Calculated properties

According to r2SCAN, ScTaB4 (Pbam) has an enthalpy of formation of -0.67 eV atom⁻¹.
At the r²SCAN+rVV10 level, the (21-32) surface of PF3 (P63mc) shows a surface formation energy of 0.12 J/m2.
At the r2SCAN level, In3AsSe3 (Cm) shows an ε_inf of 7.97.
At the r²SCAN+U, with HSE06's ε∞ level, triclinic copper(II) tungstate shows an ω_max(Γ) with LO–TO splitting of 954 cm⁻¹ and a static birefringence of 1.02.